Calculated properties

PBE0-D3(BJ) gives the gas-phase reaction AlMe2(OiPr) + NH3 → AlMe2(NH2) + iPrOH (remark: not checked against measurements) an enthalpy change of the reaction at 298 K of 41.7 kJ mol⁻¹ and an entropy of reaction, ΔS<sub>rxn</sub> (T = 298 K, P = 1 bar) of 16 J/(mol K). rev-vdW-DF2 gives Ag_Si in NiSi(111) (Ni/Si-terminated, site depth 2.5 Å) (lattice parameters b < a < c) a z(Ag) − z(top atoms of clean surface) of -2.25 angstrom, a shift of Ag from its lattice site of 0.26 angstrom, a d<sub>min</sub>(Ag–Ni) of 2.55 angstrom, a d<sub>min</sub>(Ag–Si) of 2.70 angstrom, a Bader effective charge of Ag of -0.10 e and a maximum relaxation distance of any host atom of 0.63 angstrom. optB88-vdW//r2SCAN+rVV10 gives the reaction Ru(tmm)(CO)3 → Ru(tmm)(CO)2* + CO (Ru(tmm)(CO)3 = tricarbonyl(trimethylenemethane)ruthenium) at a full inhibitor layer of aniline (bound by aniline + OH* → C6H6N* + H2O; 3.8 per nm²), less one molecule per cell, on disordered RuO<sub>2</sub> layer on Ru(0001), with 3.8 OH per nm² (a model of ruthenium's native oxide) (slab cell with a surface area of 1.57 nm²) (remark: not checked against measurements; from a constrained structure, not a true saddle; its electronic state is in doubt; one patch of a glass that a learned potential made; the true top may be higher) an E<sub>TS</sub> − E(separated reactants) of 0.53 eV, an activation barrier from the adsorbed state of 1.66 eV and a transition-state destabilization by the inhibitor (positive if raised), inhibited minus uninhibited surface at their respective best sites of 0.24 eV. HSE06 ΔSCF on r2SCAN geometries gives a substitutional Bi impurity at the Sn site in rutile SnO<sub>2</sub> (charge -1, atom: Bi with 6 O at 2.22 to 2.27 Å, part of the defect) (remark: such values missed their lab check, which had only other elements; the frozen core may make Bi's shifts too large) a Bi 4f core-level shift with respect to Bi_Sn in the +1 charge state of -2.45 eV. HISS gives a-In<sub>2</sub>O<sub>3</sub> with interstitial H (Δμ = 0 relative to ½H<sub>2</sub>, E<sub>F</sub> = CBM, sample 4 with 180 atoms) (remark: a learned potential made the glass; the activation energy is too high, to judge by measurements) a combined formation (lowest) and long-range migration energy, E<sub>f</sub> + E<sub>b</sub>, in the +1 charge state of 0.02 eV. DFT-r2SCAN gives an In atom (neighbours O at 2.15, 2.18, 2.18, 2.26 and 2.30 Å; H at 1.89 Å; nearest metal Ga at 3.02 Å; 1.89 Å from the defect) at interstitial H (charge -1; as H on metal; nearest metals In at 1.9 Å, In at 1.9 Å, Ga at 2.8 Å, Ga at 2.8 Å and Zn at 3.2 Å) in amorphous InGaZnO4 (remark: such values missed their lab check, which had only other elements; a learned potential made the glass; usually not the lowest form at this charge; includes a lasting rearrangement of the glass) a ¹¹⁵In nuclear quadrupole coupling constant (C_Q) of 112 MHz and an EFG asymmetry parameter η of 0.03. transition-state theory on rev-vdW-DF2//r2SCAN+rVV10 predicts that the reaction Ru(chd)(CO)3 → Ru(chd)(CO)2* + CO (Ru(chd)(CO)3 = tricarbonyl(1,3-cyclohexadiene)ruthenium) on Cu2O(100) with 5.6 bridging OH per nm² (a model of copper's native oxide) (1.43 nm² cell, gas at 10 Pa) (remark: this method missed its lab check on sticking probabilities) has a log10 of net reaction events per site per second at 150 °C, disregarding competing reactions of -10.2, a log10 of net reaction events per site per second at 250 °C, disregarding competing reactions of -8.6, a log10 of net reaction events per site per second at 350 °C, disregarding competing reactions of -7.5 and a log10 of net reaction events per site per second at 450 °C, disregarding competing reactions of -6.6. ωB97M-V//ωB97X-D3(BJ) predicts that gaseous HCO (name: formyl radical) has an adiabatic ionisation energy of 8.20 eV. r2SCAN+rVV10 predicts that thiophene adsorbed on bare TiN(100) (molecularly adsorbed at 0.86 per nm²) has a length of the shortest adsorbate-to-surface C-Ti bond of 2.27 angstrom, a length of the shortest adsorbate-to-surface S-Ti bond of 2.57 angstrom, a maximum change in S–C bond length upon adsorption of 0.139 angstrom, a maximum adsorption-induced C–C bond length change of 0.107 angstrom and a maximum change in C–H bond length upon adsorption of 0.016 angstrom. PBE0-D3(BJ)/SMD//B3LYP-D4 predicts that the aqueous cleavage of the B-N bond of B(OH)2-NHB(NH2)2 (a cluster model of boron nitride) by water (helped by H3PO4) (3 further explicit waters, etchant at 1 mol/L, associative path) (remark: this method missed its lab check; in ωB97M-V/SMD it lies below a neighboring minimum, so is no barrier from that side) has a G(TS2) − G(separated reactants) for H transfer at 25 °C of 12.7 kJ mol⁻¹. DFT-HSE06 predicts that substitutional defect Ni_Mo in an unsupported 2H-MoSe<sub>2</sub> sheet one monolayer thick (remark: the spin is unsure; may be a broken-symmetry spin state; such sites, shapes and spins missed their lab check) has a μ<sub>spin</sub>, net, at charge 0 of 0.0 μB. RPBE//r2SCAN+rVV10 predicts that the etch step (*O)SiF3 + HBr(g) → *OH + SiBrF3(g) (HBr breaking the last Si-O back bond; once the site has reacted with 2 HF) on amorphous SiO2 with 4.1 OH per nm² (at the Si that starts bonded to F at 1.56, F at 1.57, F at 1.57 and O at 1.60 Å, whose 1.60 Å bond breaks, 1.45 nm² cell) (remark: r2SCAN+rVV10 missed its lab check on barriers; a lower path may exist; one patch of a glass that a learned potential made; one site of one small amorphous model; the surface is metastable, as it has a lower form) has an activation energy from the adsorbed state of 1.22 eV, a relative TS energy (separated reactants = 0) of 1.22 eV and a reverse barrier height measured from the adsorbed product state of 1.04 eV. RPBE//r2SCAN+rVV10 predicts that a neutral Sb atom on As's site in clean GaAs(001) with the β2(2×4) reconstruction (lateral cell area of 2.55 nm²) (remark: r2SCAN+rVV10 missed its lab check) has a segregation energy from the seventh atomic layer to the top atomic layer (negative if favourable) of -0.54 eV, a segregation energy from the seventh atomic layer to the third atomic layer (a fourfold site) (negative if favourable) of -0.29 eV, a segregation energy from the seventh atomic layer to the third atomic layer (a threefold site next to one anion) (negative if favourable) of -0.51 eV and a segregation energy from the seventh atomic layer to the fifth atomic layer (negative if favourable) of -0.12 eV. LAK + Boltzmann transport with a constant mean free path predicts that C15 HfW2 [Fd-3m] (r2SCAN structure) (remark: the same calculation in r2SCAN missed its lab check; the mean Hall coefficient's sign depends on the scattering that is assumed) has an ordinary Hall coefficient R<sub>0</sub> in the weak-field limit at 295 K (negative for electron-like carriers) of -3.46 ×10⁻¹⁰ m³/C. r2SCAN+rVV10 gives a W atom (bonded to 6 C, and to 3 Ru of the surface) of intact adsorbed W(CO)6 on Ru(0001), with a quarter layer of O in hcp hollows (2×2) (coverage 0.99 per nm²) (remark: at best metastable, as a reacted form is lower) a smallest bond length d(W–C) of 2.06 angstrom, a longest W–C bond length of 2.09 angstrom, a d(W–Ru_surf) of 2.82 angstrom and a height above the topmost non-hydrogen atom of the adsorbate-free surface of 1.4 angstrom. scalar-relativistic MP2 gives an isolated pair of neutral Ru and Sn atoms (lowest electronic state found, head-on collision, by centre-of-mass energy) (remark: not checked against measurements; far from CCSD(T), as second order isn't enough) a distance of closest approach at 1 eV of 1.852 angstrom, a distance of closest approach at 3 eV of 1.806 angstrom and a distance of closest approach at 10 eV of 1.663 angstrom.